At the r2SCAN meta-GGA level, the ThCr2Si2-type Ir2TbSi2 (103) surface (Ir-terminated, with Si beneath) shows a work function Φ of 4.32 eV. According to r²SCAN+rVV10, the monoclinic YLa5P6 (10-1) surface (space group C2/m, No. 12) (YLa5P6-terminated, with YLa5P6 beneath) has a work function Φ of 3.84 eV. According to r2SCAN meta-GGA, the triclinic RuSi4P4 (101) surface (space group P1, No. 1) (P-terminated, with P and Si beneath) has a work function Φ of 4.95 eV. According to r2SCAN meta-GGA, the rhombohedral BaGe7P12 (02-21) surface (space group R-3, No. 148) (P-terminated, with Ge beneath) has a work function Φ of 5.03 eV. At the r2SCAN meta-GGA level, the (011) surface of MoCo2B4 (space group Immm) (ending in half a plane of Mo over Co) shows a work function Φ of 4.45 eV. According to r2SCAN meta-GGA, the type-I clathrate Cu3Ba4Ge20 (100) surface (terminated by 2 Ge, with 6 Ge beneath) has a work function Φ of 4.66 eV. At the r2SCAN meta-GGA level, the tetragonal Au3BaGe (201) surface (space group P4/nmm, No. 129) (Ge-terminated, with Au beneath) shows a work function Φ of 3.40 eV. According to r2SCAN meta-GGA, the cubic PtCaSi (110) surface (space group P2_13, No. 198) (terminated by 2 Ca, with PtCaSi beneath) has a work function Φ of 2.83 eV. At the r²SCAN+rVV10 level, the monoclinic CaBaSb4 (001) surface (space group Pm, No. 6) (Sb-terminated, with Sb and Ca beneath) shows a work function Φ of 4.92 eV. According to r2SCAN meta-GGA, the D022 Al3Nb (101) surface (Al-terminated, with Nb beneath) has a work function Φ of 4.36 eV. At the r2SCAN meta-GGA level, the (0001) surface of SrInSn (space group P63/mmc) (ending in half a plane of Sr over Sn) shows a work function Φ of 1.96 eV. According to r2SCAN meta-GGA, the C40 VSi2 (10-11) surface (terminated by half a layer of Si, with Si beneath) has a work function Φ of 4.72 eV. In the lab, VSi2 (P6222) shows a work function of 3.2 eV (298 K). According to r2SCAN meta-GGA, the orthorhombic Al4NiCe (100) surface (space group Cmcm, No. 63) (Al4NiCe-terminated, with Al4NiCe beneath) has a work function Φ of 3.99 eV. At the r2SCAN meta-GGA level, the Heusler InHfAu2 (111) surface (In-terminated, with Au beneath) shows a work function Φ of 4.40 eV. At the r2SCAN meta-GGA level, the (001) surface of PrRuSn (space group Pnma) (ending in Pr over Sn) shows a work function Φ of 2.33 eV. According to r2SCAN meta-GGA, the orthorhombic PdTi martensite (001) surface (Pd-terminated, with Ti beneath) has a work function Φ of 4.41 eV. According to r²SCAN+rVV10, the monoclinic Ge2AsTe4 (001) surface (space group C2/m, No. 12) (Te-terminated, with Ge beneath) has a work function Φ of 4.74 eV. According to r2SCAN meta-GGA, the cubic AlNbRu2 (100) surface (space group Fm-3m, No. 225) (terminated by 2 Ru, with NbAl beneath) has a work function Φ of 3.96 eV. At the r2SCAN meta-GGA level, the tetragonal Ga4Au3Sr (001) surface (space group P4/mmm, No. 123) (terminated by half a layer of Sr, with Au beneath) shows a work function Φ of 2.13 eV. At the r2SCAN meta-GGA level, the orthorhombic Zn5Sr (100) surface (space group Pnma, No. 62) (terminated by half a layer of Zn, with Sr beneath) shows a work function Φ of 3.06 eV. According to r2SCAN meta-GGA, the (01-12) surface of Ta7Fe6 (space group R-3m) (ending in Ta over Ta and Fe) has a work function Φ of 3.74 eV. According to r2SCAN meta-GGA, the tetragonal RhEuSi3 (001) surface (space group I4mm, No. 107) (Eu-terminated, with Si beneath) has a work function Φ of 2.45 eV. At the r2SCAN meta-GGA level, the monoclinic Ge3Se4 (001) surface (space group C2/m, No. 12) (terminated by half a layer of Se, with Ge beneath) shows a work function Φ of 5.19 eV. According to r2SCAN meta-GGA, the tetragonal InNi2Zr2Sb (001) surface (space group I-42d, No. 122) (Zr2InSb-terminated, with 2 Ni beneath) has a work function Φ of 3.81 eV.